Computed values

formula & space group & case & theory & remark & static k value & observed \\
\hline
Ba₃SiS₄O & R3m & - & DFT-PBEsol & - & 12 & - \\
Al₂NP & Pmc2₁ & - & DFT-PBEsol & doubtful & 12 & - \\
calcium oxide (CaO) & - & +1.6% equibiaxial strain in (111) & r2SCAN+D3(BJ)-ATM & - & 15 & unstrained CaO (Fm-3m): static permittivity 11.8 (283 K, at 2 MHz) \\
Ba₄N₂HCl & R3̄m & - & DFT-PBEsol & doubtful & 93 & - \\
AlCdAsSe & R3m & - & DFT (r2SCAN) & - & 10 & - \\
TeO3 & R-3c & - & DFT (r2SCAN) & - & 13 & - \\
Y₄N₂Br₅Cl & Cm & - & DFT (r2SCAN) & - & 8 & - \\
strontium aluminum vanadium oxide (Sr₂AlVO₆) & Fm3̄m & - & DFT (r2SCAN) & - & 40 & - \\
Na3AuC4N4 & R3c & - & DFT (r2SCAN) & - & 6 & - \\
Zn₂Si₂PAs₃ & C2 & - & DFT-PBEsol & doubtful & 14 & - \\
barium zirconium titanium oxide (Ba₂ZrTiO₆) & Fm3̄m & under uniaxial strain of +1.5% in the [111] direction & DFT (r2SCAN) & doubtful: two programs disagree under PBEsol & 183 & - \\
cadmium scandium selenide (CdSc₂Se₄) & P4̄2m & - & DFT-PBEsol & - & 10 & - \\
HfGe₃Si₂N₈ & R3m & - & DFT-PBEsol & - & 18 & - \\
calcium zinc oxide (Ca₂ZnO₃) & P3̄m1 & - & DFT (r2SCAN) & - & 22 & - \\
cesium potassium bromide (CsK₂Br₃) & Immm & - & DFT (r2SCAN) & - & 6 & - \\
strontium calcium bismuth oxide (SrCaBi₂O₆) & R3 & - & DFT (r2SCAN) & - & 21 & - \\
MgK₂BrClI₂ & Immm & - & DFT (r2SCAN) & - & 8 & - \\
cadmium magnesium zinc telluride (Cd₂MgZn₃Te₆) & P1 & - & DFT-PBEsol & doubtful & 11 & - \\
calcium indium oxide (CaIn₂O₄) & P2₁/m & - & DFT (r2SCAN) & - & 14 & - \\
alpha-Si₃N₄ & - & +1.5% equibiaxial strain in (112̄0) & DFT-PBEsol & - & 8 & unstrained Si3N4 (α, P31c): static permittivity 7.68 (CVD, at 35 GHz, density 3.15 g/cm3) \\
ScNaF4 & P4/mmm & - & DFT (r2SCAN) & - & 12 & - \\
orthorhombic ZnSiN₂ & - & +0.5% equibiaxial strain in (001) & DFT (r2SCAN) & - & 9 & - \\
Hg₂SiSe₄ & I4̄ & - & DFT-PBEsol & doubtful & 17 & - \\
γ-Ca2SiO4 & Pnma & - & r2SCAN+D3(BJ) & - & 7 & - \\
6H hexagonal perovskite Ta₂SrBa₃O₉ & - & - & DFT (r2SCAN) & - & 20 & - \\
ordered Cd₀.₂₅Zn₀.₇₅S & Amm2 & +0.8% equibiaxial strain in (001) & DFT (r2SCAN) & - & 9 & - \\
CaNa₂GeCl₆ & R3 & - & DFT-PBEsol & - & 12 & - \\
BaSrC2O6 & Pm & - & DFT (r2SCAN) & - & 8 & - \\
Be₂CdS₂Se & Imm2 & - & r2SCAN+D4 & - & 9 & - \\
lead bismuth tin oxide (PbBi₂SnO₆) & R3 & - & DFT (r2SCAN) & - & 43 & - \\
CaRbH₂F & P4/mmm & under uniaxial strain of +1.6% in the [100] direction & N12 & - & 13 & - \\
pyrite-type SiN₂ & - & under uniaxial strain of +2% in the [111] direction & r2SCAN+D3(BJ) & - & 11 & - \\